DFT results

Within DFT-PBEsol, a neutral vacant arsenic site (Va_As) in ordered GaP0.25As0.25Sb0.5 [P1, triclinic] (32-atom supercell, elemental reference states) is found to have a formation energy E_f of 2.1 eV.
A neutral vacant germanium site (Va_Ge) (site 6 of 8) in Ge4Si3 [Cm, monoclinic] (in the germanium-rich limit, using a cell of 42 atoms) was studied in DFT (LDA) (remark: doubtful: it includes the strain energy of another functional's geometry), where its formation energy E_f equals 2.8 eV.
A neutral vacant oxygen site (Va_O) (next to 3 Mg and 1 Zn) in ordered Mg0.5Zn0.5O [R3m, rhombohedral] (28-atom supercell, elemental reference states) was studied in MACE-MPA-0 (machine-learned potential), where its formation energy E_f equals 5.9 eV.
Neutral phosphorus on the indium site (P_In) (next to 4 As) in ordered In0.75Ga0.25P0.25As0.75 [Pmm2, orthorhombic] (32-atom supercell, elemental reference states) was studied in DFT-PBEsol, where its formation energy E_f equals 1.9 eV.